harmonic transition-state theory on rev-vdW-DF2 gives the reaction CCH2CH2C* + O* → CCH2CHC* + OH* on Ru(0001) (remark: this method missed its lab check on barriers) a 200 °C forward rate constant per site at unit coverages, log10(k/s⁻¹) of -2.2, a 300 °C forward rate constant per site at unit coverages, log10(k/s⁻¹) of 0.4, a 400 °C forward rate constant per site at unit coverages, log10(k/s⁻¹) of 2.2 and a log₁₀(k_−1/s⁻¹), reverse step, per site with θ = 1 for each reacting adsorbate, T = 300 °C of 4.6.

harmonic transition-state theory on r2SCAN+rVV10//rev-vdW-DF2 predicts that the reaction Al(N(CH3)2)(CH3)* → Al(CH3)* + N(CH3)2* on Mo(321) (remark: the same calculation in rev-vdW-DF2 missed its lab check on barriers) has a log10 of the forward rate constant in s⁻¹ at 200 °C of 11.6, a log10 of the forward rate constant in s⁻¹ at 300 °C of 11.9, a log10 of the forward rate constant in s⁻¹ at 400 °C of 12.1 and a log₁₀(k_−1/s⁻¹), reverse step, per site with θ = 1 for each reacting adsorbate, T = 300 °C of 5.6.